First-principles data

At the HSE06 ΔSCF on r²SCAN geometries level, P$_{Se}$ in zincblende ZnSe [F$\bar{4}$3m, no. 216] (charge -1, atom: Se with 4 Zn at 2.44 to 2.50 Å, 4.0 Å from the defect) (remark: such values missed their lab check, which had only other elements) shows a Se 3d core-electron binding energy shift (ΔCEBE) relative to the pristine lattice of -0.41 eV.